At the DFT (PBEsol) level, CaLi2Br4(110) surface (space group C2/m) (slab thickness = 8.1 Å) shows an E_vac − E_CBM of 2.57 eV. At the hybrid DFT (HSE06) level, a neutral oxygen interstitial defect (O_i) in GaRhZr4 (space group I422) (24-atom supercell, elemental reference states) (remark: doubtful: it includes the strain energy of another functional's geometry) shows a ΔEf of -4.47 eV. At the r2SCAN+D3(BJ) level, AlNaSi(100) surface (space group P4/nmm) (slab thickness = 12.3 Å) shows an E_vac − E_CBM of 3.27 eV. According to DFT (r2SCAN), a neutral Al interstitial in YGa6AlN8 (space group P-42m) (32-atom cell) (remark: doubtful: two programs disagree under PBEsol) has a net spin magnetisation per cell of 1 μB. At the r2SCAN+SOC level, Ru4Zr5Hf(110) surface (space group P4/mmm) (slab thickness = 9.1 Å) (remark: doubtful: it includes the strain energy of another functional's geometry) shows a surface energy σ of 2.02 J/m2. According to DFT (PBEsol), Cu2YbSi2 (space group I4/mmm) has a formation enthalpy of -0.56 eV atom⁻¹. According to hybrid DFT (HSE06), a neutral Sn vacancy (site 2 of 2) in Y8Sn5Bi (space group I-4) (28-atom cell, from the pure elements) (remark: doubtful: it includes the strain energy of another functional's geometry) has a ΔEf of 3.49 eV. According to HISS, a (001) thin film of VHfO4 (film thickness ca. 10 Å, Miller indices {110} in the underlying tetragonal lattice, S substitution at the outermost O positions) (remark: doubtful: this k-mesh is coarse for a metal) has a workfunction of 7.34 eV. At the DFT (PBEsol) level, the (100) surface of V2Pd5 (space group C2/c) (12.1 Å film) shows a surface energy σ of 2.04 J/m2. According to r2SCAN+rVV10, Pd (space group Fm-3m) has a density of electronic states g(E) within roughly 0.2 eV on either side of the Fermi level of 2.163 states/eV per atom and a ⟨vF⟩ of 2.933 10⁵ m/s. According to r2SCAN+D3(BJ), a 2D sheet of WTa2S5Se (space group Cm) (2L) has a cleaving energy of 0.49 J/m2. At the hybrid DFT (HSE06) level, a molybdenum dopant on a vanadium site (Mo_V) in Au2VNb2 (space group I4/mmm) (site fraction 1/5) shows a density of electronic states g(E) within roughly 0.4 eV on either side of the Fermi level of 0.506 states/eV per atom.